Calculated properties

formula  space group  system  expt.  theory  remark  result
hexagonal GaPdHf  P-6m2  -  -  SCAN+rVV10  -  density of electronic states g(E) within roughly 0.4 eV on either side of the Fermi level 0.624 states/eV per atom
monoclinic Pt10RhIr  C2/m  (001) in-plane biaxial strain of +3%  -  DFT-LDA  -  density of electronic states g(E) within roughly 0.4 eV on either side of the Fermi level 1.569 states/eV per atom
orthorhombic Au3Ti  Fmmm  -  -  HSE  -  density of electronic states g(E) within roughly 0.4 eV on either side of the Fermi level 0.551 states/eV per atom
tetragonal In2Rh  I4/mcm  -  -  GGA-PBEsol  -  density of electronic states g(E) within roughly 0.4 eV on either side of the Fermi level 0.494 states/eV per atom; shear modulus (VRH average) 40.54 GPa; Young's modulus E in the Hill approximation 106.5 GPa; elastic constant C11 136.4 GPa; elastic constant C12 98.35 GPa; elastic constant C13 57.79 GPa
monoclinic In3MgSr2  Cm  -  -  r2SCAN+SOC  -  density of electronic states g(E) within roughly 0.4 eV on either side of the Fermi level 0.388 states/eV per atom
orthorhombic WGe5C6  C222  -  -  BLYP  -  density of electronic states g(E) within roughly 0.4 eV on either side of the Fermi level 0.301 states/eV per atom
pyrite-type Ir3Te8  R-3  -  -  HSE12s  -  density of electronic states g(E) within roughly 0.4 eV on either side of the Fermi level 0.303 states/eV per atom
tetragonal CuNi2MnN  P4/mmm  -  -  HSE  not the ground state  density of electronic states g(E) within roughly 0.4 eV on either side of the Fermi level 0.160 states/eV per atom; spin polarization near E_F -31.65 %; largest atomic spin magnetic moment 3.672 μB
BaSr2ZrAl2O9  P-3m1  +0.5% biaxial strain in the (0001) plane  -  HSE12+SOC  -  density of electronic states g(E) within roughly 0.4 eV on either side of the Fermi level 0.352 states/eV per atom; energy relative to the unstrained structure 0.573 meV/atom; average in-plane stress (tensile positive) 1.543 GPa
orthorhombic GaMg2In3Pd6  Cmmm  -  -  rev-vdW-DF2  -  density of electronic states g(E) within roughly 0.4 eV on either side of the Fermi level 0.387 states/eV per atom
AlCo2Ni  P4/mmm  -  -  rVV10  -  density of electronic states g(E) within roughly 0.4 eV on either side of the Fermi level 1.178 states/eV per atom; spin polarization near E_F -63.39 %; largest atomic spin magnetic moment 1.371 μB
tetragonal InFe2Ti3  P4/mmm  -  -  WC  -  density of electronic states g(E) within roughly 0.4 eV on either side of the Fermi level 0.718 states/eV per atom
hexagonal Ta3C2S  P6_3/mmc  using the Ta3B2S cell parameters  -  GGA-PBEsol  -  density of electronic states g(E) within roughly 0.4 eV on either side of the Fermi level 0.450 states/eV per atom
orthorhombic WTa5  Cmmm  -  -  revTPSS  -  density of electronic states g(E) within roughly 0.4 eV on either side of the Fermi level 1.110 states/eV per atom
monoclinic Zn10TiZr  C2/m  -  -  r2SCAN+D3(BJ)-ATM  -  density of electronic states g(E) within roughly 0.4 eV on either side of the Fermi level 0.392 states/eV per atom; mixing enthalpy with respect to Cmmm TiZn5 and Cmmm ZrZn5 6.969 meV/atom
monoclinic Pd2Ba2Si3Ge3  C2  -  -  GGA-PBEsol  -  density of electronic states g(E) within roughly 0.4 eV on either side of the Fermi level 0.344 states/eV per atom; shear modulus (VRH average) 47.36 GPa; Young's modulus E in the Hill approximation 120.1 GPa; maximum zone-centre vibrational frequency of the computational cell 304.7 cm^-1; mixing enthalpy with respect to I4mm BaPdSi3 and I4mm BaPdGe3 6.592 meV/atom; VRH Poisson's ratio 0.268
monoclinic Au4Mn  C2/m  -  Au4Mn (I4/m): ordered moment = 4.15 μB (for Mn, ordered alloy)  optB88-vdW  not the ground state  density of electronic states g(E) within roughly 0.4 eV on either side of the Fermi level 0.404 states/eV per atom; largest atomic spin magnetic moment 3.869 μB
monoclinic Sn2Au3AgPd6  Cm  -  -  WC  -  density of electronic states g(E) within roughly 0.4 eV on either side of the Fermi level 0.317 states/eV per atom
triclinic AlZn3  P-1  -  -  vdW-DF3-opt1  -  density of electronic states g(E) within roughly 0.4 eV on either side of the Fermi level 0.285 states/eV per atom
orthorhombic Nb2CrCN2  Immm  (010) in-plane biaxial strain of +3%  -  HSE  -  density of electronic states g(E) within roughly 0.4 eV on either side of the Fermi level 0.309 states/eV per atom; largest atomic spin magnetic moment 2.602 μB; energy relative to the unstrained structure 34.42 meV/atom; average in-plane stress (tensile positive) 16.47 GPa
rhombohedral Rh3Hf  R-3m  -  -  optPBE-vdW  -  density of electronic states g(E) within roughly 0.4 eV on either side of the Fermi level 0.951 states/eV per atom
tetragonal Co2TiGe  I4/mmm  -  -  r²SCAN  -  density of electronic states g(E) within roughly 0.4 eV on either side of the Fermi level 0.214 states/eV per atom; spin polarization near E_F 93.36 %; largest atomic spin magnetic moment 1.187 μB
tetragonal FeN  I4/mmm  -  -  PBEsol+SOC  -  density of electronic states g(E) within roughly 0.4 eV on either side of the Fermi level 1.145 states/eV per atom; largest atomic spin magnetic moment 1.964 μB; largest magnitude of the atomic orbital moment μ_L 0.038 μB
LaCuO3  R-3c  -  -  r²SCAN  -  density of electronic states g(E) within roughly 0.4 eV on either side of the Fermi level 0.242 states/eV per atom